formula, symmetry, functional, remark, formation energy from the elements [eV/atom]
Ba2CN2Cl2, "C2/m, No. 12", HSE06, doubtful: it includes the strain energy of another functional's geometry, -1.71
CoAg7, I4/mmm, LDA, doubtful: it includes the strain energy of another functional's geometry, 0.21
CdZnO2, I41/amd, r²SCAN+D4, doubtful: it includes the strain energy of another functional's geometry, -1.41
VGa2O4, "Imma, No. 74", r²SCAN, -, -2.15